## amorphous InGaZnO4 quenched at 270 K/ps, Zn atom (bonded to 4 O; 2.97 Å from the defect) at an O vacancy (charge +2; the missing O was bonded to 1 In and 2 Ga; nearest metals Ga at 2.1 Å, In at 2.2 Å, Ga at 2.4 Å, Zn at 3.0 Å and Ga at 3.0 Å)
HSE06 on r²SCAN geometries results
remark: such values missed their lab check; a learned potential made the glass; includes a lasting rearrangement of the glass
quadrupole coupling C_Q of ⁶⁷Zn: 9.9 MHz